1. IrNiSe4 (space group C2/m): rev-vdW-DF2 D(E) averaged from about 0.4 eV below to about 0.4 eV above E_F 0.469 states/eV per atom
2. B2BaCo2 (space group I4/mmm): vdW-DF-cx D(E) averaged from about 0.4 eV below to about 0.4 eV above E_F 0.413 states/eV per atom